Crystal, Symmetry, System, Method, Remark, Result
clean C54-TiSi2(001), -, "reaction BuPO3H2 → C4H10O3P* + H* (by C-H scission; BuPO3H2 = butylphosphonic acid), 1.57 nm² surface unit cell", rev-vdW-DF2//r²SCAN+rVV10, r2SCAN+rVV10 missed its lab check on barriers; other bonds change too; the slab has a lower form, activation energy Ea referenced to the adsorbed state 1.39 eV; ΔE‡ relative to the separated reactants -0.98 eV
Ta2C, P-3m1, Si on C's site, r2SCAN, -, Bader charge on Si -0.99 e; μ(Si) 0.0 μB; Ω_rel 11.4 Å³; nearest Si–Ta separation 2.35 Å
Ti5Si3, P6_3/mcm, 0.2 at.% Si-rich, PBEsol + transition-state theory with r²SCAN vibrations, the same calculation in r2SCAN missed its lab check on diffusion in compounds; a lower path may exist, "Ea of the formula-unit net-transport diffusivity (not tracer) at 300 °C, ⊥ c 5.03 eV; base-10 logarithm of the in-plane (basal) formula-unit diffusion coefficient for net, non-tracer transport, in cm²/s, at 100 °C -68.8; base-10 logarithm of the in-plane (basal) formula-unit diffusion coefficient for net, non-tracer transport, in cm²/s, at 300 °C -45.1; base-10 logarithm of the in-plane (basal) formula-unit diffusion coefficient for net, non-tracer transport, in cm²/s, at 400 °C -38.5"
gaseous AlMeI2, -, name: diiodo(methyl)aluminium, ωB97X-D3(BJ), -, distance between Al and C 1.932 Å; distance from the aluminum centre to a ligand iodine atom 2.445 Å; min ∠C-Al-I 121 deg; largest carbon–aluminum–iodine bond angle 122 deg; θ_I-Al-I 117 deg
"short-circuited Pt/KNbO3/Pt heterostructure (tetragonal P4mm film, all layers (001)-oriented)", -, "17 cation planes thick, ending in NbO2, fcc Pt strained to fit the film, abrupt single-domain model", r²SCAN+rVV10, not checked against measurements, minor principal strain imposed on the electrode to fit the film (positive in tension) 0.9 %; maximum principal strain of the electrode matched to the film (tensile positive) 0.9 %
CHCCHCC adsorbate on the Al/Ir-terminated IrAl(110) facet, -, -, optB88-vdW//rev-vdW-DF2, the same calculation in rev-vdW-DF2 missed its lab check, formation energy relative to CH4(g) and H2(g) 7.20 eV
reaction MoO2Br2(g) + 3/8 (CH3)2NNH2(g) → Mo(s) + 3/4 CO2(g) + 3/8 N2(g) + 2 HBr(g) + 1/2 H2O(g), -, -, RPBE//rev-vdW-DF2, "this method missed its lab check, putting depositions too far uphill", reaction energy without zero-point or thermal corrections 1.53 eV; reaction Gibbs energy at 200 °C with all gaseous species at partial pressures of 1 bar -0.10 eV; reaction Gibbs energy at 300 °C with all gaseous species at partial pressures of 1 bar -0.40 eV; reaction Gibbs energy at 400 °C with all gaseous species at partial pressures of 1 bar -0.69 eV
zincblende GeSi, F-43m, Rh substitutional on Ge (RhGe), HSE06, not converged with the cell's size, "spectral width of the emission at T = 300 K (h⁺ capture, initial q = -1) 0.30 eV"
gas-phase dissociative electron attachment e⁻ + ZnMePh → ZnMe⁻ + Ph, -, -, B2GP-PLYP-D3(BJ)//ωB97X-D3(BJ), not checked against measurements, thermochemical onset at 0 K 2.82 eV
"In-Ga-Zn oxide (amorphous, 2:1:2 metal atomic ratio)", -, "O atom (bonded to 3 In and 1 Zn; 3.97 Å from the defect) at interstitial H (charge +1; as a hydroxyl; nearest metals Zn at 2.4 Å, Zn at 2.5 Å, In at 2.8 Å, Ga at 3.0 Å and In at 3.1 Å)", LAK on r²SCAN geometries, such values missed their lab check; a learned potential made the glass, ¹⁷O C_Q -1.40 MHz
gaseous MoBr5, -, name: molybdenum pentabromide, r²SCAN-D4//ωB97X-D3(BJ), not checked against measurements, IE_v 8.43 eV; vertical EA 3.21 eV; EA (adiabatic) 3.94 eV; vertical detachment energy (VDE) of the anion 3.83 eV
"In-Ga-Zn oxide (amorphous, 1:3:2 metal atomic ratio)", -, "Zn atom (bonded to 4 O at 1.92 to 2.08 Å), quenched structure 1, no defects", r²SCAN with semicore states, such values missed their lab check; a learned potential made the glass, ⁶⁷Zn C_Q 23.7 MHz
cluster of 5 Al atoms on the bare TiN(100) surface, -, without surface reaction, RPBE, "the same calculation in r2SCAN+rVV10 missed its lab check; a larger cell may hold a lower, longer shape", energy of the heaped or upright form less the flat-lying form 0.08 eV
splitting of adsorbed H2 into 2 adsorbed hydrogen atoms on the ruthenium (10-15) surface carrying 2.4 cyclopentadienyl groups per square nanometer, -, 1.69 nm² surface supercell, harmonic transition-state theory on optB88-vdW//rev-vdW-DF2, the same calculation in rev-vdW-DF2 missed its lab check on clean surfaces' barriers; the search may have missed a lower arrangement of the layer, "log10 kb (s⁻¹ per site, unit coverages) at 300 °C 7.9; log10 of the reactive sticking coefficient at 300 °C, neglecting site blocking by the layer 0.0"
α-cristobalite SiO2(101) with 4.9 single silanols per nm², -, "reaction O-SiMe3* + NH2 → O-SiMe2(CH2)* + NH3 (hydrogen abstraction by a radical; following O-H* + SiMe3(NMe2) → O-SiMe3* + HNMe2; the grafted Si is bonded to one O of the surface), 1.63 nm² cell", ωB97M-V//r²SCAN+rVV10 with a CCSD(T) cluster correction, not checked against measurements, reactant adsorption energy (negative if bound) -0.42 eV; E(separated products) − E(separated reactants) -0.32 eV; energy change from separated reactants to products still adsorbed on the surface -0.46 eV; E_des of the gaseous product 0.14 eV
ZrN, Fm-3m, Sn on N's site, RPBE on r²SCAN geometries, not checked against measurements, E_sol(Sn) vs. bulk Sn and N2 9.26 eV
gas-phase reaction SiCl2(NMe3) → SiCl2 + NMe3, -, -, PBE0-D3(BJ), -, "initial-state Si-N bond length for the ligand that is lost 2.070 Å; Wiberg-Mayer bond order to the leaving group (total) 0.51; relaxed stretching force constant of the bond being broken 92 N/m; Q_Bader(L), L = leaving ligand, reactant geometry 0.05 e; vertical electronic dissociation energy (unrelaxed fragments) 141 kJ mol⁻¹"
gaseous LaCl(OiPr), -, name: chloro(isopropoxo)lanthanum, ωB97M-V//ωB97X-D3(BJ), not checked against measurements, EA (adiabatic) 0.93 eV
gas-phase abstraction Co(tmeda)Cl2 + H → Co(CH3N(CH3)CH2CHN(CH3)CH3)Cl2 + H2, -, tmeda: tetramethylethylenediamine, PW6B95-D3(BJ)//ωB97X-D3(BJ), the same calculation in ωB97M-V missed its lab check on transition metals' reaction enthalpies; spin-contaminated, enthalpy of reaction at 298 K -58.3 kJ mol⁻¹
pair of neutral Pb and Bi atoms in vacuum, -, "lowest state found, impact parameter b = 0, vs. Ecm", scalar-relativistic MP2, "not checked against measurements; lacks spin-orbit coupling, which matters here", minimum interatomic separation R_min in a collision at 1 eV 2.148 Å; minimum interatomic separation R_min in a collision at 3 eV 2.047 Å; minimum interatomic separation R_min in a collision at 10 eV 1.857 Å; minimum interatomic separation R_min in a collision at 30 eV 1.625 Å; minimum interatomic separation R_min in a collision at 100 eV 1.346 Å
CH3 adlayer on the Al-terminated RuAl (100) facet, -, 1.07 nm² surface supercell, rev-vdW-DF2, not checked against measurements, "ΔE_ads per adsorbate (mean, 0.9 nm^-2, negative = exothermic) -2.35 eV; ΔE_ads per adsorbate (mean, 2.8 nm^-2, negative = exothermic) -2.33 eV; ΔE_ads per adsorbate (mean, 5.6 nm^-2, negative = exothermic) -2.29 eV; ΔE_ads per adsorbate (mean, 6.5 nm^-2, negative = exothermic) -2.24 eV; ΔE_ads per adsorbate (mean, 7.4 nm^-2, negative = exothermic) -2.19 eV; ΔE_ads per adsorbate (mean, 8.4 nm^-2, negative = exothermic) -2.12 eV"
electron-impact dissociative attachment of SbH2Cl gas forming SbH2 and Cl⁻, -, -, CCSD(T)//ωB97X-D3(BJ), not checked against measurements, thermochemical onset at 0 K -0.35 eV
non-crystalline Ga-Zn oxide of metal composition Ga:Zn = 1:1, -, "Ga atom (neighbours O at 1.83, 1.83, 1.90 and 1.90 Å; nearest metal Zn at 3.07 Å; 7.18 Å from the defect) at an O vacancy holding one H (charge 0; as H on metal; the missing O was bonded to 1 Ga and 3 Zn; nearest metals Zn at 2.0 Å, Zn at 2.0 Å, Ga at 2.0 Å, Zn at 2.1 Å and Zn at 3.6 Å)", LAK on r²SCAN geometries, not checked against measurements; a learned potential made the glass; the isotropic part lacks core polarization; this form is never the stable one in HSE06, ⁶⁹Ga isotropic hyperfine coupling constant 88.0 MHz; smallest-magnitude ⁶⁹Ga A-tensor principal value 83.0 MHz; intermediate-magnitude principal value of the ⁶⁹Ga hyperfine tensor 84.0 MHz; principal ⁶⁹Ga hyperfine coupling constant of largest magnitude 96.0 MHz
HfCl4 adsorbed on AlN(0001) with OH on 3/4 of the top Al atoms and H2O on the remaining 1/4, -, "adsorbed without dissociation, 1.00/nm²", ωB97M-V//r²SCAN+rVV10, "not checked against measurements; the slab has an unscreened polarization field; the surface is metastable, as it has a lower form; at best metastable, as a reacted form is lower in r2SCAN+rVV10; a bond of the surface opens", binding energy to the surface (negative if bound) -2.33 eV